Calculations on AgPd2Te2 (space group C2/m) with DFT (r2SCAN) yield an average partial charge on silver by Bader partitioning of 0.19 e, an average partial charge on palladium by Bader partitioning of -0.17 e and an average partial charge on tellurium by Bader partitioning of 0.07 e.
Calculations on Rb₂NiVS₄ (space group Fddd) with r2SCAN+rVV10 yield an average partial charge on rubidium by Bader partitioning of 0.83 e, an average partial charge on nickel by Bader partitioning of 0.52 e, an average partial charge on vanadium by Bader partitioning of 1.54 e and an average partial charge on sulfur by Bader partitioning of -0.93 e.
Calculations on Ag₈In (space group I4/mmm) with DFT (r2SCAN) yield an average partial charge on silver by Bader partitioning of -0.06 e and an average partial charge on indium by Bader partitioning of 0.46 e.
Calculations on CrFe₃Rh₆ (space group P2₁/m) with DFT (r2SCAN) yield an average partial charge on chromium by Bader partitioning of 0.90 e, an average partial charge on iron by Bader partitioning of 0.66 e and an average partial charge on rhodium by Bader partitioning of -0.48 e.
With r2SCAN+U+rVV10, we obtain for MnAlBr₆ (space group C2/m) an average partial charge on manganese by Bader partitioning of 1.42 e, an average partial charge on aluminum by Bader partitioning of 2.36 e and an average partial charge on bromine by Bader partitioning of -0.63 e.
Calculations on CsAuH₄ (space group C2/c) with DFT (r2SCAN) yield an average partial charge on cesium by Bader partitioning of 0.85 e, an average partial charge on gold by Bader partitioning of 0.08 e and an average partial charge on hydrogen by Bader partitioning of -0.23 e.
Calculations on K2Nd(NO3)5·2H2O (space group Fdd2) with DFT (r2SCAN) yield an average partial charge on potassium by Bader partitioning of 0.91 e, an average partial charge on neodymium by Bader partitioning of 2.33 e, an average partial charge on nitrogen by Bader partitioning of 0.89 e, an average partial charge on hydrogen by Bader partitioning of 0.63 e and an average partial charge on oxygen by Bader partitioning of -0.65 e.
With DFT (r2SCAN), we obtain for Dy₂(CO₃)₃ (space group I2₁3) an average partial charge on dysprosium by Bader partitioning of 2.32 e, an average partial charge on carbon by Bader partitioning of 2.39 e and an average partial charge on oxygen by Bader partitioning of -1.31 e.
With r2SCAN+rVV10, we obtain for Na₂SrOsCl₈ (space group P2/m) an average partial charge on sodium by Bader partitioning of 0.89 e, an average partial charge on strontium by Bader partitioning of 1.64 e, an average partial charge on osmium by Bader partitioning of 1.54 e and an average partial charge on chlorine by Bader partitioning of -0.62 e.
With r2SCAN+U, we obtain for Ag₂Mn₃(P₂O₇)₂ (space group P1̄) an average partial charge on silver by Bader partitioning of 0.72 e, an average partial charge on manganese by Bader partitioning of 1.62 e, an average partial charge on phosphorus by Bader partitioning of 3.88 e and an average partial charge on oxygen by Bader partitioning of -1.56 e.
With DFT (r2SCAN), we obtain for Ni₄BP (space group P4/mmm) an average partial charge on nickel by Bader partitioning of 0.15 e, an average partial charge on boron by Bader partitioning of -0.28 e and an average partial charge on phosphorus by Bader partitioning of -0.33 e.
With DFT (r2SCAN), we obtain for Ir₂Al₉ (space group P2₁/c) an average partial charge on iridium by Bader partitioning of -5.67 e and an average partial charge on aluminum by Bader partitioning of 1.26 e.
With DFT (r2SCAN), we obtain for RhPt₅Sn₂ (space group Pbam) an average partial charge on rhodium by Bader partitioning of -0.16 e, an average partial charge on platinum by Bader partitioning of -0.45 e and an average partial charge on tin by Bader partitioning of 1.19 e.
With DFT (r2SCAN), we obtain for Ca₈PdAg₂ (space group Cm) an average partial charge on calcium by Bader partitioning of 1.06 e, an average partial charge on palladium by Bader partitioning of -3.01 e and an average partial charge on silver by Bader partitioning of -2.73 e.
Calculations on Cs3AuPo (space group P63/m) with r2SCAN+rVV10 yield an average partial charge on cesium by Bader partitioning of 0.70 e, an average partial charge on gold by Bader partitioning of -0.69 e and an average partial charge on polonium by Bader partitioning of -1.42 e.
With DFT (r2SCAN), we obtain for Sr₄MgRh (space group C2/c) an average partial charge on strontium by Bader partitioning of 1.02 e, an average partial charge on magnesium by Bader partitioning of -1.99 e and an average partial charge on rhodium by Bader partitioning of -2.08 e.